Calculated properties

According to PBEsol, Al2Ga4As5Sb in P3m1 (remark: doubtful) has a lattice contribution to the c-axis thermal conductivity at 300 K of 14.58 W/(m·K).
According to PBEsol, ordered Mg0.25Hg0.5Zn0.25S in P3m1 (remark: doubtful) has a lattice contribution to the c-axis thermal conductivity at 300 K of 0.805 W/(m·K).
At the PBEsol level, ordered Cd0.6Mg0.4S0.8Te0.2 in R3m (remark: doubtful) shows a lattice contribution to the c-axis thermal conductivity at 300 K of 3.140 W/(m·K).
According to PBEsol, Zn2CdSeTe2 in P3m1 (remark: doubtful) has a lattice contribution to the c-axis thermal conductivity at 300 K of 3.362 W/(m·K).